Simulation summary

HSE predicts that Te substituting for S in BaSrS2O8 (P-3m1) (1 in 6) has an a of 5.530 Å, a lattice parameter c of 8.031 Å, a ⟨d⟩ from the doped site to its 4 NNs of 1.802 Å and a change in average atomic volume of 3.652 %.
r²SCAN+SOC predicts that the (010) surface of TiIn2 (Cmmm) (13.1 Å film) has a N(E) within ~0.2 eV of EF of 0.461 states/eV per atom.